Calculated properties

[G0W0@ωB97X-D3(BJ)//ωB97X-D3(BJ)] gaseous B(GeH3)Cl2, name: dichloro(germyl)borane (remark: not checked against measurements): binding energy of occupied level 9 (counted from the highest, with levels of like energy grouped) = 25.6 eV, binding energy of occupied level 10 (counted from the highest, with levels of like energy grouped) = 26.6 eV
[G0W0@ωB97X-D3(BJ)//ωB97X-D3(BJ)] gaseous BMe3(NH3), name: amminetrimethylboron (remark: not checked against measurements): binding energy of occupied level 9 (counted from the highest, with levels of like energy grouped) = 21.1 eV, binding energy of occupied level 10 (counted from the highest, with levels of like energy grouped) = 22.3 eV, binding energy of occupied level 11 (counted from the highest, with levels of like energy grouped) = 29.8 eV